Calculated properties

Task: estimate the HSE06 on r²SCAN geometries result for an In atom (bonded to 6 O; 3.40 Å from the defect) at interstitial H (charge -1; as H on metal; nearest metals Ga at 1.6 Å, Ga at 2.6 Å, In at 2.7 Å, Zn at 2.9 Å and Ga at 3.0 Å) in amorphous InGaZnO4 (remark: such values missed their lab check, which had only other elements; a learned potential made the glass; usually not the lowest form at this charge; the sign means little, as η is near 1).
Answer: nuclear quadrupole interaction constant C_Q(¹¹⁵In) 146 MHz